Formula & Space group & Theory & Volume per atom [A^3/atom] \\
\hline
NiBaCl$_{6}$ & R$\bar{3}$m, No. 166 & r2SCAN & 24.5 \\
Ca2Pd3Au & R-3m & LDA & 18.3 \\